Calculations on an O atom (bonded to 3 Ga; 3.54 Å from the defect) (the lower in coupling of 2 such) at interstitial H (charge +1; as a hydroxyl; nearest metals Ga at 2.4 Å, Ga at 2.5 Å, Ga at 2.8 Å, Ga at 3.3 Å and Ga at 3.3 Å) in amorphous-phase Ga₂O₃ with LAK on r2SCAN geometries (remark: such values missed their lab check; a learned potential made the glass; includes a lasting rearrangement of the glass) yield an oxygen-17 quadrupolar coupling C_Q of 3.30 MHz.
With DD-r2SCAN, we obtain for N on the Si site (N_Si) in β-Si₃N₄ (total magnetization (μB): 1 for q = 0, 0 for q = -1, metastable minimum for q = -1) a generalized coordinate change ΔQ, charge states 0/-1 of 1.27 amu^½ Å and a peak atomic displacement for the 0/-1 charge-state pair of 0.23 Å.
With harmonic transition-state theory on RPBE//rev-vdW-DF2, we obtain for the ligand dissociation step Al(N(CH₃)₂)Br₂_ads → AlBr₂_ads + N(CH₃)₂_ads on the Al-terminated Al₃Ti(110) slab a log10 k_f(200 °C) in s⁻¹ of 5.1, a log10 k_f(300 °C) in s⁻¹ of 6.6, a log10 k_f(400 °C) in s⁻¹ of 7.7, a log10 of the reverse rate constant in s⁻¹ at 300 °C, per site at unit coverages of 7.1 and a log10 of the reactive sticking probability at 300 °C of -0.8.
With CCSD(T)//PBE0-D3(BJ), we obtain for the gas-phase reaction Ge(NMe2)2 → Ge(NMe2) + NMe2 (remark: not checked against measurements) a BDE_298 of 287.0 kJ mol⁻¹.
Calculations on an O atom (bonded to 2 In and 1 Ga; 2.66 Å from the defect) at interstitial H (charge -1; as a hydroxyl; nearest metals Zn at 2.4 Å, In at 2.5 Å, In at 2.5 Å, In at 2.6 Å and In at 2.9 Å) in In-Ga-Zn oxide (amorphous, 2:3:1 metal atomic ratio) with HSE06 on r2SCAN geometries (remark: such values missed their lab check; a learned potential made the glass; metals trap two of the electrons, and in HSE06 such forms are almost never as stable as charge +1; includes a lasting rearrangement of the glass) yield an oxygen-17 quadrupolar coupling C_Q of 5.52 MHz.
With ωB97M-V/C-PCM//B3LYP-D4, we obtain for the reaction in water of the HF₂⁻ anion with the silicon nitride model compound Si(NHSiH₃)₂(NH₂)-NHSiH₃ to break the Si–N bond (microsolvated by 3 extra waters, 1 mol/L etchant, associative route) (remark: this method missed its lab check) a Gibbs free energy of association of the separated reactants into the reactant complex at 25 °C of 31.4 kJ mol⁻¹, a Gibbs free energy of the first transition state (Si-F bond formation) relative to the separated reactants at 25 °C of 51.0 kJ mol⁻¹, a ΔG of the first intermediate (adduct) vs. separated reactants at 25 °C of -18.4 kJ mol⁻¹, a TS2 free energy vs. free reactants (2 H transfers, 25 °C) of 56.5 kJ mol⁻¹, a Gibbs energy ΔG of the 2nd intermediate (addition complex) relative to the infinitely separated reactants at 25 °C of 56.0 kJ mol⁻¹ and a ΔG(INT3, adduct) vs. separated reactants at 25 °C of 27.0 kJ mol⁻¹.
With r²SCAN, we obtain for an In atom (bonded to 4 O at 1.97 to 2.10 Å) in amorphous In-Ga oxide (In:Ga = 3:1) (defect-free, quenched sample 4) (remark: such values missed their lab check, which had only other elements; a learned potential made the glass) a ¹¹⁵In NQCC (C_Q) of -302 MHz and an electric field gradient asymmetry parameter of 0.71.
Calculations on a Ga atom (neighbours O at 1.80, 1.82 and 1.86 Å; H at 1.69 Å; nearest metal Ga at 3.15 Å; 1.69 Å from the defect) at an O vacancy holding one H (charge -1; as H on metal; the missing O was bonded to 3 In and 1 Ga; nearest metals Zn at 1.4 Å, In at 1.8 Å, In at 2.3 Å, Ga at 3.0 Å and Ga at 3.5 Å) in low-density amorphous structure of InGaZnO₄ at 5.53 grams per cubic centimetre with r2SCAN ΔSCF (remark: not checked against measurements; a learned potential made the glass; metals trap two of the electrons, and in HSE06 such forms are almost never as stable as charge +1; includes a lasting rearrangement of the glass; without the cell's charged background, about 0.2 eV higher per unit of positive charge) yield a ΔE_B(Ga 2p) with respect to the pristine-film Ga average of 0.07 eV.